Calculated properties

## amorphous Si3N4 with surface densities of 4.3 NH2 and 4.3 NH per nm², bis(ethylcyclopentadienyl)ruthenium adsorbed on a full inhibitor layer of 1,2-ethanedithiol (bound by ethanedithiol + NH2* → C2H5S2* + NH3; 3.4 per nm²), less one molecule per cell,, 1.16 nm² cell, gas at 10 Pa
transition-state theory on ωB97M-V//r2SCAN+rVV10 results
remark: not checked against measurements; one patch of a glass that a learned potential made; the reference layer relaxed to a lower form; the slab has a lower form; with estimated vibrations
log10 of the equilibrium site occupancy (fraction of sites) by the intact molecule at 250 °C, neglecting reactions: -5.9

## clean (110) facet of W, reaction [C8H17O3P]H* + HfCl4 → [C8H17O3P]HfCl3* + HCl at a full inhibitor layer of octylphosphonic acid (bound by OctPO3H2 → PC8H18O3* + ½ H2; 5.4 per nm²), less one molecule per cell,, 1.48 nm² cell, gas at 10 Pa
transition-state theory on r2SCAN+rVV10 results
remark: not checked against measurements; from a constrained structure, not a true saddle; the reference layer relaxed to a lower form; the top may be a constrained point on the way into the layer; with estimated vibrations
log10 of the frequency factor for reaction of the adsorbed molecule in s⁻¹ at 250 °C: 11.6
log10 of the rate constant from the adsorbed state in s⁻¹ at 250 °C: -16.8

## clean (110) facet of Mo, reaction Ru(cymene)(chd) → Ru(chd)* + cymene* (Ru(cymene)(chd) = (1,3-cyclohexadiene)(p-cymene)ruthenium), 1.12 nm² cell, gas at 10 Pa
transition-state theory on optB88-vdW//r2SCAN+rVV10 results
remark: r2SCAN+rVV10 missed its lab check on sticking probabilities; a higher saddle may lie on the way; crowded by its periodic images; the adsorbed molecule has a nearly broken bond; with estimated vibrations
log10 of the rate constant from the adsorbed state in s⁻¹ at 250 °C: -6.8

## ruthenium (0001) surface with an ordered (2×2) oxygen adlayer in hcp hollows at 1/4 monolayer coverage, reaction Ru(EtCp)2 → C14H17Ru* + H* (by C-H scission, with the H going to the surface's O; Ru(EtCp)2 = bis(ethylcyclopentadienyl)ruthenium) at a full inhibitor layer of aniline (bound by aniline → C6H6N* + ½ H2; 4.0 per nm²), 1.76 nm² cell
rev-vdW-DF2//r2SCAN+rVV10 results
remark: not checked against measurements; the inhibitors move aside, over an unknown barrier
transition-state energy relative to the separated reactants: 1.93 eV
reaction barrier from the adsorbed state: 2.52 eV
change in transition-state energy due to the inhibitor (inhibited − uninhibited, most favorable site on each): 2.50 eV
ΔE_rxn (separated reactants → adsorbed products): 1.49 eV

## amorphous InGaZnO4 with 6.9 OH per nm², reaction Hf(NEtMe)4 → Hf(NEtMe)3* + NEtMe* (Hf(NEtMe)4 = tetrakis(ethylmethylamido)hafnium), 2.33 nm² cell, gas at 10 Pa
transition-state theory on r2SCAN+rVV10 results
remark: this method missed its lab check on sticking probabilities; a higher saddle may lie on the way; a lower path may exist; includes a rearrangement of the surface; one patch of a glass that a learned potential made; the adsorbed molecule has a nearly broken bond; the product can fall back, so it assumes a further step that takes 1 s; the slab has a lower form; with estimated vibrations
log10 of the site-normalized net reaction rate in s⁻¹ at 150 °C, with competing channels neglected: -9.3
log10 of the site-normalized net reaction rate in s⁻¹ at 250 °C, with competing channels neglected: -7.6
log10 of the site-normalized net reaction rate in s⁻¹ at 350 °C, with competing channels neglected: -6.4
log10 of the site-normalized net reaction rate in s⁻¹ at 450 °C, with competing channels neglected: -6.6

## product state of O-H* + Ru(C6H6)(chd) → O-Ru(C6H6)(chd·H)* on a-Al2O3 at 7.2 OH nm⁻², reaction Ru(C6H6)(chd·H)* + H2 → RuH(C6H6)* + chd·H2, 1.11 nm² cell
r2SCAN+rVV10 results
remark: not checked against measurements; a higher saddle may lie on the way; a lower path may exist; one patch of a glass that a learned potential made; the slab has a lower form
reaction barrier from the adsorbed state: 0.66 eV
transition-state energy relative to the separated reactants: 0.54 eV

## pristine C54-TiSi2(001), reaction Ru(PhEt)(Et-chd) → Ru(PhEt)* + Et-chd* (with further changes of bonds; Ru(PhEt)(Et-chd) = (1-ethyl-1,4-cyclohexadiene)(ethylbenzene)ruthenium), 1.57 nm² cell
rev-vdW-DF2//r2SCAN+rVV10 results
remark: r2SCAN+rVV10 missed its lab check on barriers; a higher saddle may lie on the way; crowded by its periodic images; other bonds change too; the adsorbed molecule has a nearly broken bond; the saddle may be that of another motion; the slab has a lower form
reaction barrier from the adsorbed state: 0.35 eV

## hexagonal-phase La2O3(0001) hydroxylated to 10.0 OH groups/nm², reaction O-H* + HfCl4 → O-HfCl3* + HCl at a full inhibitor layer of butanethiol (bound by BuSH + OH* → C4H9S* + H2O; 5.8 per nm²), 1.20 nm² cell, gas at 10 Pa
transition-state theory on HSE06-D3(BJ)//r2SCAN+rVV10 results
remark: not checked against measurements; a higher saddle may lie on the way; from a constrained structure, not a true saddle; other bonds change too; the slab has a lower form; the surface has many forms, and lower ones may exist; with estimated vibrations
log10 of the site-normalized net reaction rate in s⁻¹ at 150 °C, with competing channels neglected: -18.0
log10 of the site-normalized net reaction rate in s⁻¹ at 250 °C, with competing channels neglected: -14.7
log10 of the site-normalized net reaction rate in s⁻¹ at 350 °C, with competing channels neglected: -12.4

## bare Cu(111) versus amorphous SiO2 with 4.1 OH per nm², initial uptake of Si(NCO)4 with no inhibitor, precursor at 10 Pa
transition-state theory on optB88-vdW//r2SCAN+rVV10 (no better than guessing on published processes) results
remark: r2SCAN+rVV10 missed its lab check on sticking probabilities; first steps on ideal surfaces, not a film's selectivity; one patch of a glass that a learned potential made; the limits are for a further step that takes 1 s or no time; the reference surface relaxed to a lower form; the slab has a lower form; this approach missed its lab check on selectivity; uptake on Cu(111) may be too high
lower limit of log_10[R_uptake(Cu(111))/R_uptake(SiO2)] at 250 °C: -4.4
lower limit of log_10[R_uptake(Cu(111))/R_uptake(SiO2)] at 350 °C: -5.4
upper limit of the common logarithm of the uptake rate on Cu(111) divided by that on SiO2, 250 °C: -2.0
upper limit of the common logarithm of the uptake rate on Cu(111) divided by that on SiO2, 350 °C: -1.4

## clean (111) facet of Pt, reaction Hf(NMe2)4 → C8H23HfN4* + H* (by C-H scission; Hf(NMe2)4 = tetrakis(dimethylamido)hafnium) at a full inhibitor layer of pyridine (bound by pyridine → C5H4N* + ½ H2; 4.2 per nm²), 1.67 nm² cell, gas at 10 Pa
transition-state theory on r2SCAN+rVV10 results
remark: not checked against measurements; no saddle was found; the inhibitors move aside, over an unknown barrier; the products lie above the transition state; with estimated vibrations
log10 of the reactive uptake coefficient at 250 °C: -16.1

## hydroxylated m-ZrO2(-111), bridging OH coverage 4.5 nm⁻², reaction Ru(cymene)(chd) → Ru(cymene)* + chd (Ru(cymene)(chd) = (1,3-cyclohexadiene)(p-cymene)ruthenium), 1.33 nm² cell, gas at 10 Pa
transition-state theory on rev-vdW-DF2//r2SCAN+rVV10 results
remark: this method missed its lab check on sticking probabilities; a higher saddle may lie on the way; a lower path may exist; an approximate top, which may be no true saddle; crowded by its periodic images; other bonds change too
log10 of the site-normalized net reaction rate in s⁻¹ at 150 °C, with competing channels neglected: -19.5
log10 of the site-normalized net reaction rate in s⁻¹ at 250 °C, with competing channels neglected: -15.9
log10 of the site-normalized net reaction rate in s⁻¹ at 350 °C, with competing channels neglected: -13.4
log10 of the site-normalized net reaction rate in s⁻¹ at 450 °C, with competing channels neglected: -11.6

## amorphous-like RuO2 layer on Ru(0001) with 3.8 surface OH per nm² (modelling Ru's native oxide), reaction O-H* + Ru(EtCp)2 → O-Ru(EtCp)* + EtCpH (Ru(EtCp)2 = bis(ethylcyclopentadienyl)ruthenium) at a full inhibitor layer of acetylacetone (enol) (bound by Hacac + OH* → C5H7O2* + H2O; 2.5 per nm²), less one molecule per cell,, 1.57 nm² cell
r2SCAN+rVV10 results
remark: not checked against measurements; one patch of a glass that a learned potential made
ΔE_rxn (separated reactants → adsorbed products): 0.47 eV

## α-cristobalite SiO2(101) with 4.9 Cl per nm², reaction MoOCl4 → MoOCl3* + Cl* (opening one of the surface's Si-O bonds), 1.63 nm² cell, gas at 10 Pa
transition-state theory on rev-vdW-DF2//r2SCAN+rVV10 results
remark: this method missed its lab check on sticking probabilities; a lower path may exist; the product can fall back, so it assumes a further step that takes 1 s; with estimated vibrations
log10 of the site-normalized net reaction rate in s⁻¹ at 150 °C, with competing channels neglected: -38.4
log10 of the site-normalized net reaction rate in s⁻¹ at 250 °C, with competing channels neglected: -31.3
log10 of the site-normalized net reaction rate in s⁻¹ at 350 °C, with competing channels neglected: -27.2
log10 of the site-normalized net reaction rate in s⁻¹ at 450 °C, with competing channels neglected: -25.2

## amorphous MoO3 with 4.1 OH per nm² (a model of molybdenum's native oxide), reaction Ru(tmm)(CO)3 → Ru(tmm)(CO)2* + CO (Ru(tmm)(CO)3 = tricarbonyl(trimethylenemethane)ruthenium) at a full inhibitor layer of butylphosphonic acid (bound by BuPO3H2 + OH* → PC4H10O3* + H2O; 3.4 per nm²), 1.46 nm² cell
rev-vdW-DF2//r2SCAN+rVV10 results
remark: not checked against measurements; one patch of a glass that a learned potential made
ΔE_rxn (separated reactants → adsorbed products): 1.21 eV

## amorphous WO3 with 4.1 OH per nm² (a model of tungsten's native oxide), carrying the product of O-H* + Ru(dmbd)(CO)3 → O-Ru(CO)3(dmbd·H)*, H2 adsorbed, 1.46 nm² cell
ωB97M-V//r2SCAN+rVV10 results
remark: not checked against measurements; one patch of a glass that a learned potential made
adsorption energy of the intact molecule, negative when bound: -0.11 eV

## bare NiSi(010), in the setting Pnma, whose b is the shortest axis, (cyclopentadienyl)tris(dimethylamido)hafnium adsorbed, 1.13 nm² cell, gas at 10 Pa
transition-state theory on rev-vdW-DF2//r2SCAN+rVV10 results
remark: not checked against measurements; the slab has a lower form
log10 of the equilibrium site occupancy (fraction of sites) by the intact molecule at 250 °C, neglecting reactions: -1.4

## a-HfO2 slab with 6.7 surface OH per nm², reaction HfCl4 → HfCl3* + Cl* at a full inhibitor layer of imidazole (bound by imidazole + OH* → C3H3N2* + H2O; 3.3 per nm²), 1.19 nm² cell
r2SCAN+rVV10 results
remark: not checked against measurements; from a constrained structure, not a true saddle; one patch of a glass that a learned potential made
transition-state energy relative to the separated reactants: -1.47 eV
reaction barrier from the adsorbed state: 0.66 eV
change in transition-state energy due to the inhibitor (inhibited − uninhibited, most favorable site on each): 0.80 eV

## clean TiN(100), reaction Ru(EtCp)(NC4H4) → C11H12NRu* + H* (by C-H scission, on the surface's metal atoms; Ru(EtCp)(NC4H4) = (ethylcyclopentadienyl)(pyrrolyl)ruthenium) at a full inhibitor layer of bis(dimethylamino)dimethylsilane (bound by SiMe2(NMe2)2 → SiC4H12N* + C2H6N*; 1.1 per nm²), 1.78 nm² cell
optB88-vdW//r2SCAN+rVV10 results
remark: not checked against measurements; an unconfirmed saddle
transition-state energy relative to the separated reactants: 0.98 eV
change in transition-state energy due to the inhibitor (inhibited − uninhibited, most favorable site on each): 1.56 eV

## clean (111) facet of Cu, reaction [C4H9S]* + AlEt3 → Et* + [C4H9S]AlEt2 (AlEt3 = triethylaluminium) at a full inhibitor layer of butanethiol (bound by BuSH → C4H9S* + ½ H2; 6.1 per nm²), 1.48 nm² cell
r2SCAN+rVV10 results
remark: a surface atom is drawn up, over an unknown barrier; an inhibitor lifts off the surface, over an unknown barrier; an unconfirmed saddle
reacting Al-S distance at the transition state: 2.26 Å
reacting Al-C distance at the transition state: 2.32 Å
reacting C-Cu distance at the transition state: 2.15 Å

## bare WC(0001), ending in W, reaction C4H12NSi* → CH3* + C3H9NSi* at a full inhibitor layer of (dimethylamino)trimethylsilane (bound by SiMe3(NMe2) → SiC4H12N* + CH3*; 1.1 per nm²), 0.88 nm² cell
RPBE//r2SCAN+rVV10 results
remark: r2SCAN+rVV10 missed its lab check on layers' densities and losses
ΔE‡: 0.92 eV

## 4H-SiC(0001), with one OH on each top Si atom, reaction O-H* + Hf(OtBu)4 → O-Hf(OtBu)3* + tBuOH (Hf(OtBu)4 = tetrakis(tert-butoxo)hafnium), 1.80 nm² cell
optB88-vdW//r2SCAN+rVV10 results
remark: r2SCAN+rVV10 missed its lab check on barriers; on the hexagonally stacked one of this polytype's two terraces
reaction barrier from the adsorbed state: 0.50 eV
transition-state energy relative to the separated reactants: -0.61 eV

## GaN(0001) with 0.75 ML OH + 0.25 ML H2O on the surface Ga atoms, MoCl5 adsorbed, 1.05 nm² cell
r2SCAN+rVV10 results
remark: not checked against measurements; a lower, reacted state exists; includes a surface proton's move; the polar slab has an unscreened field; the slab has a lower form
adsorption energy of the intact molecule, negative when bound: -1.94 eV

## clean (0001) facet of Co, dicarbonyl(cyclopentadienyl)cobalt adsorbed on a full inhibitor layer of acetylacetone (enol) (bound by Hacac → C5H7O2* + ½ H2; 2.7 per nm²), 1.47 nm² cell, gas at 10 Pa
transition-state theory on optB88-vdW//r2SCAN+rVV10 results
remark: not checked against measurements; with estimated vibrations
log10 of the equilibrium site occupancy (fraction of sites) by the intact molecule at 250 °C, neglecting reactions: -7.7

## (NH2 + H)/Si(100)-(2×1) (1 NH2 and 1 H per dimer, all NH2 on the same side of the row), reaction Si-H* + MoCl5 → Si-Cl* + MoHCl4, 1.18 nm² cell, gas at 10 Pa
transition-state theory on optB88-vdW//r2SCAN+rVV10 results
remark: r2SCAN+rVV10 missed its lab check on sticking probabilities; includes a rearrangement of the surface; the adsorbed molecule has a nearly broken bond; with estimated vibrations
log10 of the rate constant from the adsorbed state in s⁻¹ at 250 °C: 2.2

## AlN(0001), with NH2 on three in four of the top Al atoms and NH3 on the rest, carrying the product of N-H* + Ru(dmpd)2 → N-Ru(dmpd)* + Hdmpd, reaction Ru(dmpd)* + H2 → RuH* + Hdmpd, 1.00 nm² cell
r2SCAN+rVV10 results
remark: not checked against measurements; the polar slab has an unscreened field; the precursor's own reaction is doubtful; the reference surface relaxed to a lower form; the saddle may be that of another motion
reaction barrier from the adsorbed state: 1.42 eV
transition-state energy relative to the separated reactants: 1.35 eV